Computed values

Formula & System & Functional & Remark & Segregation energy relative to the middle of the film (negative if favorable) [eV per N] \\
\hline
isolated slab of 6 cation layers cleaved from bulk rutile GeO$_2$ (P42/mnm) along the (110) plane & (2×1) slab cell, clean, 2 N-for-O substitution and 1 V_O per 36 Å² surface unit cell, dopants in the subsurface cation layer (second from the surface) & LDA on r2SCAN+rVV10 geometries & the same calculation in r2SCAN+rVV10 missed its lab check & -0.162 \\